We ran HSE06 on Mg_{In} in CuAu-I ordered InGaAs2 and found that its transition level above valence band (0/-1) is 0.02 eV and its transition level below conduction band (0/-1) is 0.68 eV. We ran r²SCAN on a (100) slab of Ni5Sb2 in C2/m, monoclinic (terminated by half a layer of Ni over NiSb, NiSb, 2 Ni and 2 Ni) and found that its work function is 4.44 eV. We ran r²SCAN+rVV10 on a (001) slab of C7H7NO5U in P-1, triclinic (terminated by 2 H over H) and found that its tensile surface stress averaged over directions is -0.1 N/m. We ran r²SCAN on the Sr_{Zr}–F_{i} complex in monoclinic zirconium dioxide in P21/c, monoclinic (remark: Sr_Zr–F_i(0) can rearrange into a lower defect; the host may rearrange around Sr_Zr–F_i(0); Sr_Zr–F_i(-1) can rearrange into a lower defect; the host may rearrange around Sr_Zr–F_i(-1); Sr_Zr–F_i can rearrange into a lower defect) and found that its transition level above valence band (0/-1) is 0.14 eV. We ran r²SCAN on a (110) slab of Sc4Ir7Ge6 in Im-3m, cubic (terminated by Sc2IrGe2 over 2 Ir and, on the other side, terminated by 2 Ir over 2 Ge) and found that its mean surface energy is 1.97 J/m² and its mean tensile surface stress averaged over directions is 1.2 N/m. When a (100) slab of potassium zinc phosphate in Pna21, orthorhombic (terminated by half a layer of K over O, Zn, PO, 2 O, 2 O, PO, Zn, O, 2 K and O) is calculated with r²SCAN, the empty surface states below conduction bottom is 0.22 eV and the tensile surface stress averaged over directions is 0.1 N/m. We ran r²SCAN on dilute N_{O} in Sr2Cr3As2O2 in I4/mmm, tetragonal and found that its heat of solution at saturation is 1.18 eV, its change of volume is -0.3 Å³ per solute atom and its solute moment is 0.3 μB. We ran r²SCAN on a (001) slab of TcAl6 in Cmcm, orthorhombic (terminated by half a layer of Al over 2 Al) and found that its work function is 4.46 eV. When a (0001) slab of Ti5Ga3 in P63/mcm, hexagonal (terminated by half a layer of Ti over Ti3Ga3) is calculated with r²SCAN, the work function is 3.43 eV. We ran r²SCAN with HSE06 band edges on Ba_{Ti} in anatase titanium dioxide in I41/amd, tetragonal (remark: further charges may be stable) and found that its unpaired electrons (charge +4) is 0.00, its unpaired electrons (charge +3) is 1, its unpaired electrons (charge 0) is 0.00 and its unpaired electrons (charge -2) is 0.00. We ran r²SCAN on YF3 in P-3c1 and found that its nearest neighbours (Y–F) is 2.26 Å. We ran r²SCAN+rVV10 with HSE06 band edges on H_{i} in BaAgAs in P63/mmc, hexagonal (under the most favorable growth conditions for the defect) and found that its formation energy with Fermi level at valence band top (charge +1) is 1.35 eV, its formation energy with Fermi level at valence band top (charge 0) is 1.20 eV and its formation energy with Fermi level at valence band top (charge -1) is 1.20 eV. When a (101) slab of MgIn2SnAs4 in I-42m, tetragonal (terminated by half a layer of Mg over As) is calculated with r²SCAN+rVV10, the surface energy is 0.96 J/m². When F on O's site in Ag2Ta4O11 in R-3c (site 36f at 0.03 0.28 0.53) is calculated with HSE06 (remark: further charges may be stable), the transition level above valence band (+1/0) is 4.13 eV and the transition level below conduction band (+1/0) is 0.00 eV. We ran HSE06 on a (20-1) slab of Y2SnSe4 in C2/m, monoclinic (terminated by Se over Y, from the bulk band edges) and found that its ionization potential is 4.83 eV. When H_{i} in barium tetrafluoroborate in C2/m, monoclinic is calculated with DD-RSH-CAM, the transition level above valence band (+1/-1) is 9.69 eV and the transition level below conduction band (+1/-1) is 5.61 eV. When H_{i} in P4ON6 in Pnnm, orthorhombic is calculated with HSE06, the transition level above valence band (+1/-1) is 3.25 eV and the transition level below conduction band (+1/-1) is 2.77 eV. When Va_{Co}⁰ in Fe2CoGe in F-43m, cubic (Co-rich) is calculated with r²SCAN, the unrelaxed formation energy is 1.12 eV and the change of net moment is -1.1 μB. We ran r²SCAN+rVV10 on the (0001) surface of Na2Sn(OH)6 in R-3 (ending in 3 H over 3 O) and found that its outer atoms move out from slab middle (H) is -0.23 Å. When S on Cd's site in HgCd2S3 in Cmc21 is calculated with r²SCAN+rVV10 with HSE06 band edges (remark: further charges may be stable), the transition level above valence band (+2/+1) is 0.34 eV, the transition level below conduction band (+2/+1) is 1.27 eV, the transition level above valence band (+1/0) is 0.69 eV and the transition level below conduction band (+1/0) is 0.92 eV. We ran r²SCAN on a (11-1) slab of LiCaMgSiN3 in C2/m, monoclinic (terminated by CaN over LiMg) and found that its surface energy is 1.33 J/m². When a dilute Fe solute in RuIr3O8 in Immm is calculated with r²SCAN (remark: it replaces Ru; with a chemical potential of -1.47 eV for the replaced atom), the heat of solution from its element is -1.91 eV. When H_{i} in Cu2BeSiSe4 in I-42m, tetragonal (under the most favorable growth conditions for the defect) is calculated with r²SCAN with HSE06 band edges, the formation energy with Fermi level at valence band top (charge +1) is 1.38 eV and the formation energy with Fermi level at valence band top (charge -1) is 2.47 eV. We ran HSE06 on the (001) surface of Na3LiP2O7 in C2221 (ending in half a plane of Na over O, from the bulk band edges) and found that its ionization potential is 7.16 eV.